At the r²SCAN+rVV10 level, a surface N atom (bonded to 5 Ti, and to C of the adsorbate; 0.4 Å above the adsorbate-free surface's top heavy atom) beside intact adsorbed tBuCOOH on pristine TiN(100) (adsorbed at an areal density of 0.86/nm²) (remark: at best metastable, as a reacted form is lower) shows a minimum N–Ti bond length of 2.19 Å, a distance from N to its farthest bonded Ti neighbor of 2.63 Å and a N–C bond length to the adsorbate of 1.48 Å.